First-principles data

At the r2SCAN level, Cd8S3Se5 (R3m) shows a density of 5.245 g/cm³, a mean distance to the nearest neighbour of 2.596 Å, a lattice constant a of 4.267 Å, a lattice constant c of 83.73 Å and a mean distance from the Cd site to its 4 nearest neighbours of 2.615 Å.
According to r2SCAN+SOC, ZrTi2InC (#123) has a calculated band gap of 0.00 eV.
At the PBEsol level, Ir2MgGa (#225) shows an electron-phonon coupling constant λ of 0.122 and an electrons' mean free path at 300 K of 38.25 nm.
At the PBEsol+D3(BJ) level, calcium dioxide (#71) shows a volume of 12.2 Å³/atom.
According to SevenNet-l3i5 (machine-learned potential), LaNiGa (#12) has a lowest optical phonon at the zone centre (negative if imaginary) of 57.43 cm⁻¹.
According to HISS, CoNiGeSi (Pmc21) has a volume of 12.0 Å³/atom.
At the PBEsol level, WIrO4 (#65) shows a volume of 10.9 Å³/atom.
At the evGW@r2SCAN level, Ga4GeP2Se (#121) shows a calculated smallest direct gap of 2.119 eV.
At the r2SCANh level, ScInNb2S8 (#3) shows a calculated band gap of 0.94 eV.
At the MS1 level, Au2ZrAl (P4/mmm) (on the lattice of Au2AgAl) (remark: doubtful) shows a density of states within about 0.2 eV of the Fermi level of 0.601 states/eV per atom and a mean Fermi velocity of 5.565 10⁵ m/s.
At the WC level, TaAuCuZn (#216) (keeping the HfAuCuZn lattice) shows a density of states within about 0.2 eV of the Fermi level of 0.473 states/eV per atom and a mean Fermi velocity of 4.478 10⁵ m/s.
At the optB88-vdW level, CoNi3Fe2 (#10) shows a net moment of 1.43 μB/atom.
According to r2SCAN+D3(BJ)-ATM, Ag2GaBSSe3 (#1) (remark: doubtful: it includes the strain energy of another functional's geometry) has an energy of mixing from Ag2B2SSe3 and Ag2Ga2SSe3 in the C2 structure of 0.442 meV/atom.
According to WC, Sr2FeO2F2 (#139) has a density of states within about 0.2 eV of the Fermi level of 0.332 states/eV per atom, a spin polarisation near the Fermi level of -76.81 % and a largest spin moment on one atom of 2.890 μB.
According to r2SCAN, Ta2ZrC2Si (#107) (remark: without LO-TO splitting) has a top optical phonon of 626 cm-1.
According to SCAN, AuNi3 (Pm-3m) has a density of states within about 0.2 eV of the Fermi level of 1.455 states/eV per atom, a mean Fermi velocity of 2.343 10⁵ m/s, a spin polarisation near the Fermi level of -79.15 % and a largest spin moment on one atom of 0.762 μB.
According to r2SCAN+D3(BJ), HfSn4S6Se4 (P3m1) has a lattice constant a of 3.712 Å, a lattice constant c of 30.24 Å, a density of 5.345 g/cm³, a mean distance to the nearest neighbour of 2.612 Å, a shortest distance from Se to its first shell of neighbours of 2.658 Å and a longest distance from Se to its first shell of neighbours of 2.676 Å.
At the r2SCAN level, Sr2CP2BrI (#8) shows a mean electron mass of 1.78 m_e.
According to HSE06, Hf2Pb (I4/mcm) has a volume of 23.1 Å³/atom.
At the r2SCAN level, Cd5Se3Te2 (Imm2) (-0.8% biaxial strain in the (010) plane) (remark: without LO-TO splitting) shows a top optical phonon of 190 cm-1.
At the PBEsol level, HfZrN2O (#107) (remark: doubtful) shows a hole mass (harmonic mean over directions) of 0.581 m_e.
At the rVV10 level, Hf2TaMoS4Se4 (C2/m) (remark: not the ground state; without LO-TO splitting) shows a top optical phonon of 310 cm-1.
At the M06-SX level, Hg4S2SeTe (I-42m) (on the lattice of Cd4S2SeTe) shows a calculated smallest direct gap of 0.154 eV.
According to PBEsol, Al2TaC3 (P-3m1) (+2% biaxial strain in the (10-10) plane, other dimensions held) (remark: without LO-TO splitting) has a top optical phonon of 646 cm-1.
According to LDA, Hg2ZnSe2Te (#119) has a lowest optical phonon at the zone centre (negative if imaginary) of 20.21 cm⁻¹.
At the LDA level, Ga4Te3Se3 (#1) shows a hole mass (harmonic mean over directions) of 0.260 m_e and an energy of mixing from Ga2Se3 and Ga2Te3 in the Cc structure of 9.568 meV/atom.
According to PET-OMAD-S (machine-learned potential), Mg3NSb (Pm-3m) (remark: without LO-TO splitting) has a top optical phonon of 460 cm-1.
At the PBEsol+SOC level, MgTi2Rh (#99) (under 6 GPa pressure) shows a density of states within about 0.2 eV of the Fermi level of 0.461 states/eV per atom.
According to PBEsol, CuHg2AlS4 (#82) has a calculated smallest direct gap of 0.223 eV.
At the r2SCAN level, NaYSeTe (#24) (-1.6% (001) biaxial strain) shows a lattice constant a of 7.383 Å, a lattice constant b of 7.438 Å, a lattice constant c of 10.10 Å, a density of 3.813 g/cm³, a mean distance to the nearest neighbour of 2.822 Å and a shortest distance from Te to its first shell of neighbours of 2.951 Å.
According to r2SCAN, BaSrTa2N2O4 (#107) has a lattice constant a of 5.680 Å, a lattice constant c of 8.605 Å, a density of 8.120 g/cm³ and a mean distance to the nearest neighbour of 2.103 Å.
At the r2SCAN level, ScGa2N3 (#44) shows an energy of formation of -0.99 eV/atom.